First-principles data

HISS predicts that a vacant oxygen site near the boundary between amorphous SiO2 and the (-201) face of β-phase Ga2O3 (1.5 Å into the amorphous SiO2 from interface 1, total charge +1, reaction: among the atoms of Si-H-Si, a step that breaks Ga-O, O-Si and Si-H and forms Ga-O, Ga-O and O-H) (remark: one path at one site in one model; a more direct path may be much lower; may include a change elsewhere in the stack; not checked against measurements) has an Ea,fwd of 3.35 eV and a backward barrier of 1.70 eV.
r2SCAN predicts that Zr segregated at the Σ7 (321)[-111] symmetric tilt grain boundary in fcc Rh (area per solute atom of 0.81 nm²) (remark: not checked against measurements; the host has moments that may be an artifact) has a segregation energy to the free surface, referenced to a substitutional solute in bulk Rh, without solute migration to another surface site after cleavage (negative favours segregation) of -0.43 eV.
rev-vdW-DF2 predicts that the reaction Al(CH3)2Cl* → Al(CH3)Cl* + CH3* on Al/Ni-terminated NiAl(110) precovered with 7.5 Cl per nm² (0.94 nm² cell) (remark: this method missed its lab check on clean surfaces' barriers; only an estimate, as no saddle converged) has an apparent activation barrier, referenced to the gas-phase reactant of 0.46 eV and a difference in gas-referenced transition-state energy between the covered and clean surfaces (covered − clean) of 1.35 eV.
r2SCAN predicts that a normal Si-Si bond with added fluorine near the Si(001)/SiO2 interface in model 2 (1.9 Å deep in Si, measured from interface 1) (remark: one site in one model; the passivant doesn't stay bonded at the defect; the defect moves or rebonds away from this site; its rebonding leaves an atom further out short of a bond; not checked against measurements) has a binding energy referenced to a single F atom in vacuum (n-type limit with EF at the Si CBM, positive for exothermic binding) of 4.10 eV.
r2SCAN on r2SCAN+rVV10 geometries predicts that a C atom (in C5HF6O2; bonded to O and 2 C; one of 2 alike) of reacted hexafluoroacetylacetone (enol) (split into C5HF6O2 (on Ti) and H (on O)) on bare rutile-phase TiO2 (110) substrate (adsorbed at an areal density of 0.87/nm²) (remark: other products may be lower) has a C Bader charge (ground state) of 0.86 e, a Bader charge on core-ionised C, counting the hole's positive charge of -0.25 e and an increase in the adsorbate's Bader electron population with the core hole (an overestimate of the charge transfer) of 0.24.
r2SCAN+rVV10//rev-vdW-DF2 predicts that IrCl(CO)3 adsorbed on Ir(111) already carrying 7.8 O adatoms per square nanometre (lateral cell area: 1.03 nm²) (remark: the same calculation in rev-vdW-DF2 missed its lab check on clean surfaces; it may split as it lands) has a change in adsorption energy relative to the clean surface (positive = weaker binding) of 1.43 eV.
HSE06 predicts that a Mg interstitial (Mg_i) in galena (PbS) (#225) (remark: a further charge may be stable; a lower state may be missing; this method missed its lab check) has a highest stable charge state of 2 e and a q_min (lowest stable charge state) of 0.00 e.
r2SCAN+rVV10 gives the band of the symmetric C-H stretch of CH3 bonded to Si (3 modes per cell) at the reacting site after the step O-H* + SiMe3(NMe2) → O-SiMe3* + HNMe2 on Si0.5Ge0.5(100), with OH on each dimer's Si and H on its Ge, on alternate sides of the row (1.2 nm² cell) (remark: one random arrangement of the alloy; the product may have lower forms) an average length of the stretching bonds of 1.095 Å and a Cartesian IFC between the bonded atoms in the bond direction of 29.8 eV/Å².
r2SCAN+rVV10 gives the band of the bend of OH bonded to Hf (one mode per cell) at the reacting site before the step O-H* + TaCl5 → O-TaCl4* + HCl on hydroxylated monoclinic HfO2(-111), with 2.3 terminal OH and 2.3 bridging OH per nm² (1.3 nm² cell) (remark: such values missed their lab check in r2SCAN+rVV10) a harmonic wavenumber of 693 cm^-1.
r2SCAN gives an O atom (bonded to 1 In and 2 Ga; to 2 In and 2 Ga without the defect; 3.15 Å from the defect) at interstitial H (charge +1; as a hydroxyl; nearest metals Ga at 2.3 Å, Ga at 2.4 Å, In at 2.8 Å, Ga at 3.0 Å and Ga at 3.0 Å) in amorphous In-Ga-O with In:Ga = 1:2 (remark: such values missed their lab check; a learned potential made the glass) a NQCC C_Q for ¹⁷O of 4.53 MHz and an EFG asymmetry parameter η of 0.65.
r2SCAN molecular dynamics predicts that one impact of a neutral 50 eV Ar atom on clean (100)-oriented aluminum surface (perpendicular incidence, nominal impact point 0.1 Å from the topmost Al, incidence axis 0.10 Å from Al in the top layer and 1.90 Å from Al 2.1 Å below that layer, Ts = 0 K, depth zero at the host's topmost atom and increasing into the bulk) (remark: one trajectory, not a mean) has a kinetic energy of the target slab 296.1 fs into the simulation of 3.29 eV.
HSE06 on r2SCAN geometries gives an H atom (of a hydroxyl; nearest O at 1.007 and 1.60 Å; its O has Ga at 1.97 Å (which has 5 O), In at 2.22 Å (6 O), In at 2.36 Å (6 O)) at interstitial H (charge -1; as a hydroxyl; nearest metals Ga at 2.4 Å, In at 2.7 Å, Ga at 2.8 Å, Ga at 3.0 Å and Ga at 3.0 Å) in amorphous In-Ga-Zn oxide (In:Ga:Zn = 3:2:1) (remark: such values missed their lab check, which had only other elements; a learned potential made the glass; metals trap two of the electrons, and in HSE06 such forms are almost never as stable as charge +1) a ²H C_Q of 0.176 MHz and an EFG asymmetry parameter η of 0.10.